Y₃In₂Al₂GaN₈ (Cm, #8) (+2.4% axial strain along [100] at fixed cross-section) was studied in PBEsol, where its m_h* (harmonic average over directions) equals 1.225 m_e, its E(ε) − E(0) equals 6.652 meV/atom and its longitudinal stress in uniaxial tension (+) or compression (−) equals 7.274 GPa.
Within PW91, HgSO₄ (Pmn2₁, #31) (lattice fixed to that of CdSO₄) (remark: doubtful) is found to have a m_h* (harmonic average over directions) of 1.374 m_e.
Within rev-vdW-DF2, ordered InCl₀.₅I₀.₅ (Amm2, #38) (+1.5% uniaxial strain parallel to [010]) is found to have a m_h* (harmonic average over directions) of 0.323 m_e, an E(ε) − E(0) of 0.266 meV/atom and a longitudinal stress in uniaxial tension (+) or compression (−) of 0.195 GPa.
Within PBE, AlB₃P₄ (P4̄3m, #215) (+1.5% uniaxial strain parallel to [111]) is found to have a m_h* (harmonic average over directions) of 0.301 m_e.
Within SCAN, BaNbAsO₆ (P312, #149) is found to have a m_h* (harmonic average over directions) of 1.537 m_e.
delafossite CuInO₂ (R3̄m, #166) was studied in vdW-DF-cx (remark: doubtful), where its m_h* (harmonic average over directions) equals 3.207 m_e.
Within rev-vdW-DF2, lead tin oxide (Pb₂SnO₃) (P2₁/m, #11) is found to have a m_h* (harmonic average over directions) of 1.243 m_e.
gallium aluminum indium nitride (Ga₃AlIn₂N₆) (P31m, #157) (+3% uniaxial strain parallel to [11̄00]) was studied in LDA, where its m_h* (harmonic average over directions) equals 0.376 m_e.
Within PBE+U, TiSiO4 (P-3m1) is found to have a m_h* (harmonic average over directions) of 1.232 m_e.
Within r²SCAN, ordered Ga₀.₈₇₅In₀.₁₂₅As (Pm, #6) is found to have a m_h* (harmonic average over directions) of 0.134 m_e.
lutetium niobium oxide (LuNbO₄) (Cmmm, #65) was studied in PBE, where its m_h* (harmonic average over directions) equals 2.244 m_e, its G_VRH equals 86.11 GPa and its E_VRH equals 222.9 GPa.
Within LAK, ordered Zr₀.₅Ti₀.₅O₂ (P4̄m2, #115) (remark: doubtful) is found to have a m_h* (harmonic average over directions) of 1.265 m_e.
cubic Rb₂KInF₆ (+3.6% equibiaxial strain in (001)) was studied in r²SCAN, where its m_h* (harmonic average over directions) equals 2.393 m_e, its E(ε) − E(0) equals 11.24 meV/atom and its mean in-plane stress σ_∥ (positive = tensile) equals 2.750 GPa.
Within rSCAN, indium gallium aluminum arsenide (InGa₃Al₃As₇) (Cm, #8) (lattice fixed to that of InGa₃Al₃P₇) is found to have a m_h* (harmonic average over directions) of 0.243 m_e.
Within GLLB-SC, MgZnO2 (R-3m) (-2% biaxial strain in the (0001) plane) is found to have a m_h* (harmonic average over directions) of 1.231 m_e.
Within PBEsol+D3(BJ), magnesium cadmium mercury selenide (MgCdHgSe₃) (P3m1, #156) (-1.6% equibiaxial strain in (112̄0)) is found to have a m_h* (harmonic average over directions) of 0.141 m_e.
calcium zinc oxide (CaZn₂O₃) (C2, #5) was studied in PBE (remark: doubtful), where its m_h* (harmonic average over directions) equals 2.518 m_e.
Li₂TeO₃ (C2/c, #15) (-3.6% (001) biaxial strain, out-of-plane dimension fixed) was studied in PBE+D3(BJ) (remark: doubtful), where its m_h* (harmonic average over directions) equals 3.443 m_e.
rock-salt KI was studied in SCAN, where its m_h* (harmonic average over directions) equals 1.076 m_e.
Within r²SCAN, BiNbO4 (Cmmm) is found to have a m_h* (harmonic average over directions) of 0.376 m_e.
sodium lanthanum tin oxide (NaLaSn₂O₆) (I4̄2m, #121) was studied in r²SCAN (remark: doubtful), where its m_h* (harmonic average over directions) equals 1.711 m_e.
ordered AlIn₀.₅Ga₀.₅O₃ (R3, #146) was studied in AM05 (remark: doubtful), where its m_h* (harmonic average over directions) equals 1.890 m_e.
H₂Mg₂SiO₅ (Imm2, #44) (+2% (001) biaxial strain, out-of-plane dimension fixed) was studied in SCAN, where its m_h* (harmonic average over directions) equals 6.262 m_e.
Within PBEsol, Cd₂SiMoO₇ (Cm, #8) (remark: doubtful) is found to have a m_h* (harmonic average over directions) of 3.182 m_e.
Within GLLB-SC, Li2W2O7 (P-1) (+2% biaxial strain in the (001) plane) (remark: doubtful) is found to have a m_h* (harmonic average over directions) of 5.074 m_e.
ordered W₀.₅Mo₀.₅S₂ (R3m, #160) (+2.25% (0001) biaxial strain, out-of-plane dimension fixed) was studied in GFN1-xTB (tight binding) (remark: doubtful: it relaxed to a cell whose proportions differ from the given one's by over 8%), where its m_h* (harmonic average over directions) equals 0.633 m_e, its E(ε) − E(0) equals 11.46 meV/atom and its mean in-plane stress σ_∥ (positive = tensile) equals 4.562 GPa.
CsPbBr2I (Pmmm) was studied in PBE, where its m_h* (harmonic average over directions) equals 0.816 m_e.
Ge₃Si₁₁ (Imm2, #44) was studied in PBE, where its m_h* (harmonic average over directions) equals 0.194 m_e.
ScSbO₄ (Cmmm, #65) (applied [001]–[010] shear of +5.4%) was studied in LDA, where its m_h* (harmonic average over directions) equals 1.682 m_e.
Within PBE+D3, ordered Ga₀.₅Al₀.₅Sb (P3m1, #156) is found to have a m_h* (harmonic average over directions) of 0.105 m_e.
Experiment gives unstrained CdS (wurtzite, P63mc) a hole mass of 0.8 m_e. wurtzite CdS (P6₃mc, #186) (-2.4% equibiaxial strain in (112̄0)) was studied in rSCAN, where its m_h* (harmonic average over directions) equals 0.409 m_e.
Within r²SCAN, Si6GeC5 (P31m) (+1.5% uniaxial strain along [11-20]) is found to have a m_h* (harmonic average over directions) of 0.520 m_e, an E(ε) − E(0) of 3.210 meV/atom and a longitudinal stress in uniaxial tension (+) or compression (−) of 5.885 GPa.